Computed values

| crystal | symmetry | method | result |
|---|---|---|---|
| Cu2 Ir3 Y1 | P6/mmm, hexagonal | DFT (r2SCAN) | imaginary part of the interband dielectric function at 3 eV 15; imaginary part of the interband dielectric function at 5 eV 5.5 |
| Sc3Ni4Ge4 | Immm | DFT (r2SCAN) | imaginary part of the interband dielectric function at 3 eV 14; imaginary part of the interband dielectric function at 5 eV 9.3 |
| B1 Rh4 Y1 | P6/mmm, hexagonal | DFT (r2SCAN) | imaginary part of the interband dielectric function at 0.5 eV 79; imaginary part of the interband dielectric function at 0.75 eV 56; imaginary part of the interband dielectric function at 1 eV 37; imaginary part of the interband dielectric function at 1.25 eV 29; imaginary part of the interband dielectric function at 1.5 eV 33; imaginary part of the interband dielectric function at 2 eV 23 |
| Mg4 P6 Rh7 | Im-3m, cubic | DFT (r2SCAN) | imaginary part of the interband dielectric function at 3 eV 17; imaginary part of the interband dielectric function at 5 eV 6.7 |
| cattierite (CoS2) | - | DFT (r2SCAN) | imaginary part of the interband dielectric function at 0.5 eV 48; imaginary part of the interband dielectric function at 0.75 eV 18; imaginary part of the interband dielectric function at 1 eV 8.5; imaginary part of the interband dielectric function at 1.25 eV 3.4; imaginary part of the interband dielectric function at 1.5 eV 1.6; imaginary part of the interband dielectric function at 2 eV 7.2 |
| Cu1 In3 Mg3 Ni2 | P-62m, hexagonal | DFT (r2SCAN) | imaginary part of the interband dielectric function at 0.5 eV 84; imaginary part of the interband dielectric function at 0.75 eV 57; imaginary part of the interband dielectric function at 1 eV 49; imaginary part of the interband dielectric function at 1.25 eV 44; imaginary part of the interband dielectric function at 1.5 eV 23; imaginary part of the interband dielectric function at 2 eV 23 |
| In4 Pd1 Pt3 Sr2 | P-4m2, tetragonal | DFT (r2SCAN) | imaginary part of the interband dielectric function at 3 eV 7.0; imaginary part of the interband dielectric function at 5 eV 5.5 |
| YHgIn2 | P4/mmm | DFT (r2SCAN) | imaginary part of the interband dielectric function at 0.5 eV 21; imaginary part of the interband dielectric function at 0.75 eV 45; imaginary part of the interband dielectric function at 1 eV 61; imaginary part of the interband dielectric function at 1.25 eV 67; imaginary part of the interband dielectric function at 1.5 eV 45; imaginary part of the interband dielectric function at 2 eV 23 |